DFT results

Compound; Space group; System; Functional; Remark; E_vac − E_CBM [eV]; experiment
HfZrSe4; P21/m; sheet, 1 layer; DFT-LDA; -; 5.4; -
HfZrS4; P2/m; sheet, 2 layers; DFT-LDA; -; 5.6; -
Sc2InN3; Immm; (010) surface, 9.1 Å film; GGA-PBEsol; -; 3.0; -
Sn2SiGeSe8; -; sheet; HSE06@PBE; -; 5.6; -
GaIn2SbAs2; P3m1, trigonal; (11-20)-oriented surface, film thickness 4.3 Å; PW91; -; 3.5; -
NaI; Fm-3m; (110) surface, 9.1 Å film; GGA-PBE; -; 2.5; NaI (Fm-3m): electron affinity = 1.5 eV
ordered Hf0.5Zr0.5O2; P21/m, monoclinic; (010)-oriented surface, film thickness 3.6 Å; GGA-PBE; -; 2.4; -
NbCrO4; I-4m2, tetragonal; (100)-oriented surface, film thickness 7.7 Å; r²SCAN; -; 4.3; -
Sb2Te3; R-3m; sheet, 3 layers; DFT-LDA; -; 4.4; -
wurtzite InP; -; (10-10)-oriented surface, film thickness 10.8 Å; r2SCAN+SOC; -; 4.0; InP (zinc blende, F-43m): electron affinity = 4.38 eV (300 K)
ordered Zr0.5Ti0.5O2; I-4m2, tetragonal; (100)-oriented surface, film thickness 5.8 Å; HSE; -; 3.4; -
alpha-cristobalite SiO2; -; (001)-oriented surface, film thickness 5.3 Å; PBE+rVV10L; -; 4.7; SiO2 (amorphous): electron affinity = 0.9 eV (300 K, approximate)
MgI2; -; sheet; GGA-PBEsol; -; 2.7; -
MgZnO2; Pmc21; (010) surface, 16.8 Å film; r²SCAN; -; 3.0; -
Li2Bi2Se3S; Imm2; (100) surface, 5.6 Å film; PBE0@PBE; -; 3.3; -
A-La2O3; -; (0001)-oriented surface, film thickness 6.2 Å; revPBE; -; 1.6; La2O3 (P-3m1): electron affinity = 1.9 eV
beta-Sn3N4; P63/m, hexagonal; (0001)-oriented surface, film thickness 8.6 Å; GGA-PBEsol; -; 5.7; -
Cd4SSeTe2; R3m, rhombohedral; (11-20)-oriented surface, film thickness 4.4 Å; HSE; -; 3.3; -
B2AlN3; I-4m2, tetragonal; (100)-oriented surface, film thickness 4.1 Å; PBE0@PBE; -; 4.4; -
Sn3SeTe2; P-3m1, trigonal; (11-20)-oriented surface, film thickness 8.9 Å; DFT-LDA; -; 4.3; -
monoclinic SnCu2S3; -; (010)-oriented surface, film thickness 17.1 Å; PBE+D3(BJ); -; 4.9; -
HfS2; I-42d, tetragonal; (110)-oriented surface, film thickness 7.8 Å; GGA-PBEsol; doubtful: the cells may differ in a second way, such as a distortion that only some of them made, so their differences needn't come from the stated change; 4.9; -
BiSnSbTe4; R3m, rhombohedral; 2D form, number of layers: 2; rVV10; doubtful; 4.5; -
GeCrTe3; -; 2D form; DFT-LDA; -; 4.9; -
GaIn2P3; I-4m2, tetragonal; (100)-oriented surface, film thickness 6.1 Å; PBE+D3(BJ); -; 4.7; -
ordered Ge0.5Si0.5O2; P-421m, tetragonal; (100)-oriented surface, film thickness 8.6 Å; DFT-LDA; -; 5.8; -
AlBN2; P3m1, trigonal; (11-20)-oriented surface, film thickness 8.6 Å; PBE0@PBE; -; 1.8; -
BiSbSeTe2; R3m, rhombohedral; 2D form, layer number N = 1; PBE+D3; doubtful; 4.2; -
Ge2Bi3SbTe8; Pm, monoclinic; 2D form, number of layers: 2; DFT-LDA; doubtful; 4.5; -
1T-SnSe2; P-3m1, trigonal; 2D form, layer number N = 1; PBEsol+D3(BJ); -; 5.2; SnSe2 (P-3m1): electron affinity = 5.18 eV (n-type)
CuPt-ordered InGaAs2; R3m; (11-20) surface, 4.2 Å film; GGA-PBE; -; 3.7; -
rock-salt NaF; Fm-3m; (001) surface, 6.8 Å film; r2SCAN+D3(BJ); -; 0.5; -